With r2SCAN+rVV10, we obtain for MoO2Cl2 adsorbed on a full inhibitor layer of butylphosphonic acid (bound by BuPO3H2 → PC4H10O3* + ½ H2; 5.4 per nm²) on clean W(110) (1.48 nm² periodic slab model) (remark: the adsorbed precursor is ionized, so this holds only at about one per cell) a shortest molybdenum–hydrogen distance, from the molecule to an inhibitor of 2.99 Å, a Δz of the precursor's Mo from the undisturbed layer's top heavy atom, positive above it of 0.9 Å and a q_Bader of the adsorbed molecule of -0.55 e. With PBE0-D3(BJ)/SMD//B3LYP-D4 with no outer waters, we obtain for the aqueous conversion of [WO2Cl2(OH)(H2O)]⁻ (distorted octahedral, singlet) to [WO2Cl2(OH)]⁻ (square pyramidal, singlet) (stoichiometry completed with H₂O(l)) (remark: not checked against measurements) a standard Gibbs energy difference (products − reactants) at 25 °C of 1.1 kJ mol⁻¹. With HSE06-D3//r2SCAN+rVV10, we obtain for AlMe2Cl adsorbed on bare GaSb(110) (coverage 0.63 per nm², intact) (remark: the same calculation in r2SCAN+rVV10 missed its lab check; counts from the monomer, though the vapour can be largely dimers) a binding energy to the surface (negative if bound) of -1.63 eV. Calculations on wurtzite ZnO with Ca on 8.33% of the cation sites ((0001) film at -1% biaxial strain, one quasi-random Zn44Ca4O48 cell) with r2SCAN (remark: not checked against measurements) yield a static relative permittivity εr normal to c at constant strain of 8.48 and a static dielectric constant parallel to c at constant strain, ε∥^S of 9.47.